First-principles data

Compound; Space group; Case; Theory; Remark; Ionization potential [eV]; experiment
trigonal Be₂BiI(112̄0) surface; P3m1; 8.2 Å film; PBE; doubtful: the cells may differ in a second way, such as a distortion that only some of them made, so their differences needn't come from the stated change; 4.13; -
Bi₂S₃Sb₂Te₃; -; nanosheet; PBE; doubtful; 6.07; -
rock-salt ClCs(110) surface; Fm3̄m; 9.7 Å film; HSE06; -; 6.47; ClCs (Pm-3m): ionisation energy 7.71 eV (photoelectric threshold)
diamond-cubic Ge(111) surface; -; 16.4 Å film, hydrogen-capped; r2SCAN; -; 4.53; -
berndtite (S₂Sn); P3̄m1; nanosheet, 2 layers; HSE03; -; 7.19; S2Sn (P-3m1): ionisation energy 6.44 eV (single crystal, 300 K, slight surface contamination, possible band bending, XPS)
wurtzite InSb(112̄0) surface; -; 9.4 Å film; PBE; -; 4.77; InSb (F-43m): ionisation energy 4.8 eV (photoemission threshold)
orthorhombic BrCs₃I₂(100) surface; Cmmm; 15.7 Å film; PBE0@PBE; -; 5.87; -
WSe2; -; neutral Se vacancy in a sheet, 36-atom cell; PBE; -; 5.12; -